Zr₃Ni₄Si₂ [P31m, #157], V_Zr[0] defect, 27-site supercell by BEEF-vdW -> density of states N(E) averaged over approximately E_F ± 0.4 eV 0.790 states/eV per atom
Q-phase sodium niobate, V_O[0] defect (site 2 of 4), 40-site supercell by r²SCAN -> theoretical E_LUMO − E_HOMO 0.000 eV
Hf₂Cr₃Ir [P6₃/mmc, #194], Ti_Hf defect, 25% Ti-doped by r²SCAN -> a 4.896 Å, cell parameter along the c axis 8.489 Å, doped-site bond distance d_avg, averaged over the 16 nearest neighbours 2.943 Å, volume change per atom -2.087 %
Cd₄Zn₃S₄Se₃ [R3m, #160], V_Zn[0] defect (next to 4 S), relative to the pure elements, supercell of 42 atoms by DFT-LDA (remark: doubtful: it includes the strain energy of another functional's geometry) -> defect formation energy 3.98 eV